Calculated properties

[HSE06+SOC] GeO in Pbcm, No. 57, hole-type charge carriers: Seebeck coefficient at 600 K and a carrier concentration of 1e+18 cm⁻³ = 688 μV K⁻¹, Seebeck coefficient at 600 K and a carrier concentration of 1e+19 cm⁻³ = 490 μV K⁻¹, Seebeck coefficient at 600 K and a carrier concentration of 1e+20 cm⁻³ = 293 μV K⁻¹, Seebeck coefficient at 600 K and a carrier concentration of 1e+21 cm⁻³ = 111 μV K⁻¹
[HSE06+SOC] Sn₂RbBr₅ in I4/mcm, No. 140, hole-type charge carriers: Seebeck coefficient at 600 K and a carrier concentration of 1e+18 cm⁻³ = 744 μV K⁻¹, Seebeck coefficient at 600 K and a carrier concentration of 1e+19 cm⁻³ = 545 μV K⁻¹, Seebeck coefficient at 600 K and a carrier concentration of 1e+20 cm⁻³ = 348 μV K⁻¹, Seebeck coefficient at 600 K and a carrier concentration of 1e+21 cm⁻³ = 155 μV K⁻¹
[r2SCAN+SOC] orthorhombic antiperovskite Ba₃SiO, n-type carriers (remark: The undoped crystal's own electrons and holes change the coefficient by 10 μV/K or more up to 10¹⁹ per cm³ at 600 K and up to 10¹⁹ at 900 K, and the second set's often at heavier doping and lower temperature too. Those values hang on the gap, and on giving electrons and holes the same relaxation time. r2SCAN usually makes a gap too narrow. HSE06 gives these bands a gap of 0.60 eV): Seebeck coefficient at 600 K and a carrier concentration of 1e+18 cm⁻³ = -190 μV K⁻¹, Seebeck coefficient at 600 K and a carrier concentration of 1e+19 cm⁻³ = -320 μV K⁻¹, Seebeck coefficient at 600 K and a carrier concentration of 1e+20 cm⁻³ = -171 μV K⁻¹, Seebeck coefficient at 600 K and a carrier concentration of 1e+21 cm⁻³ = -72 μV K⁻¹
[r2SCAN+SOC] AsS₂ in P1̄, No. 2, hole-type charge carriers: Seebeck coefficient at 600 K and a carrier concentration of 1e+18 cm⁻³ = 719 μV K⁻¹, Seebeck coefficient at 600 K and a carrier concentration of 1e+19 cm⁻³ = 521 μV K⁻¹, Seebeck coefficient at 600 K and a carrier concentration of 1e+20 cm⁻³ = 324 μV K⁻¹, Seebeck coefficient at 600 K and a carrier concentration of 1e+21 cm⁻³ = 137 μV K⁻¹
[r2SCAN+SOC] PdSi₃P₂ in P1, No. 1, n-type carriers (remark: The undoped crystal's own electrons and holes change the coefficient by 10 μV/K or more up to 10¹⁸ per cm³ at 300 K, up to 10¹⁹ at 600 K and up to 10²⁰ at 900 K, and the second set's often at heavier doping and lower temperature too. Those values hang on the gap, and on giving electrons and holes the same relaxation time. r2SCAN usually makes a gap too narrow. HSE06 gives these bands a gap of 0.35 eV): Seebeck coefficient at 600 K and a carrier concentration of 1e+18 cm⁻³ = -27 μV K⁻¹, Seebeck coefficient at 600 K and a carrier concentration of 1e+19 cm⁻³ = -113 μV K⁻¹, Seebeck coefficient at 600 K and a carrier concentration of 1e+20 cm⁻³ = -104 μV K⁻¹
[r2SCAN+SOC] Ruddlesden-Popper PbBa₂O₄, hole-type charge carriers: Seebeck coefficient at 600 K and a carrier concentration of 1e+18 cm⁻³ = 814 μV K⁻¹, Seebeck coefficient at 600 K and a carrier concentration of 1e+19 cm⁻³ = 615 μV K⁻¹, Seebeck coefficient at 600 K and a carrier concentration of 1e+20 cm⁻³ = 417 μV K⁻¹, Seebeck coefficient at 600 K and a carrier concentration of 1e+21 cm⁻³ = 219 μV K⁻¹
[r2SCAN+SOC] PdBi₂CaO₆ in R3, No. 146, n-type carriers (remark: The undoped crystal's own electrons and holes change the coefficient by 10 μV/K or more up to 10¹⁸ per cm³ at 900 K, and the second set's often at heavier doping and lower temperature too. Those values hang on the gap, and on giving electrons and holes the same relaxation time. r2SCAN usually makes a gap too narrow. HSE06 gives these bands a gap of 2.23 eV): Seebeck coefficient at 600 K and a carrier concentration of 1e+18 cm⁻³ = -694 μV K⁻¹, Seebeck coefficient at 600 K and a carrier concentration of 1e+19 cm⁻³ = -496 μV K⁻¹, Seebeck coefficient at 600 K and a carrier concentration of 1e+20 cm⁻³ = -300 μV K⁻¹, Seebeck coefficient at 600 K and a carrier concentration of 1e+21 cm⁻³ = -122 μV K⁻¹
[r2SCAN+SOC] SnMgAg₂Te₄ in I4̄, No. 82, n-type carriers (remark: The undoped crystal's own electrons and holes change the coefficient by 10 μV/K or more up to 10¹⁸ per cm³ at 600 K and up to 10¹⁹ at 900 K, and the second set's often at heavier doping and lower temperature too. Those values hang on the gap, and on giving electrons and holes the same relaxation time. r2SCAN usually makes a gap too narrow. HSE06 gives these bands a gap of 0.89 eV): Seebeck coefficient at 600 K and a carrier concentration of 1e+18 cm⁻³ = -454 μV K⁻¹, Seebeck coefficient at 600 K and a carrier concentration of 1e+19 cm⁻³ = -286 μV K⁻¹, Seebeck coefficient at 600 K and a carrier concentration of 1e+20 cm⁻³ = -139 μV K⁻¹, Seebeck coefficient at 600 K and a carrier concentration of 1e+21 cm⁻³ = -53 μV K⁻¹
[HSE06+SOC] Y₆SeO₁₂ in R3̄, No. 148, hole-type charge carriers: Seebeck coefficient at 600 K and a carrier concentration of 1e+18 cm⁻³ = 822 μV K⁻¹, Seebeck coefficient at 600 K and a carrier concentration of 1e+19 cm⁻³ = 623 μV K⁻¹, Seebeck coefficient at 600 K and a carrier concentration of 1e+20 cm⁻³ = 425 μV K⁻¹, Seebeck coefficient at 600 K and a carrier concentration of 1e+21 cm⁻³ = 228 μV K⁻¹
[HSE06+SOC] BiO₄N in Aem2, No. 39, n-type carriers: Seebeck coefficient at 600 K and a carrier concentration of 1e+18 cm⁻³ = -689 μV K⁻¹, Seebeck coefficient at 600 K and a carrier concentration of 1e+19 cm⁻³ = -491 μV K⁻¹, Seebeck coefficient at 600 K and a carrier concentration of 1e+20 cm⁻³ = -292 μV K⁻¹, Seebeck coefficient at 600 K and a carrier concentration of 1e+21 cm⁻³ = -96 μV K⁻¹
[HSE06+SOC] AgCuGa2Te2Se2 in C2, electrons: Seebeck coefficient at 600 K and a carrier concentration of 1e+18 cm⁻³ = -310 μV K⁻¹, Seebeck coefficient at 600 K and a carrier concentration of 1e+19 cm⁻³ = -138 μV K⁻¹, Seebeck coefficient at 600 K and a carrier concentration of 1e+20 cm⁻³ = -69 μV K⁻¹
[HSE06+SOC] Zn₆La₂Ge₃ in P6̄2m, No. 189, hole-type charge carriers: Seebeck coefficient at 600 K and a carrier concentration of 1e+18 cm⁻³ = -44 μV K⁻¹, Seebeck coefficient at 600 K and a carrier concentration of 1e+19 cm⁻³ = -43 μV K⁻¹, Seebeck coefficient at 600 K and a carrier concentration of 1e+20 cm⁻³ = -36 μV K⁻¹, Seebeck coefficient at 600 K and a carrier concentration of 1e+21 cm⁻³ = 60 μV K⁻¹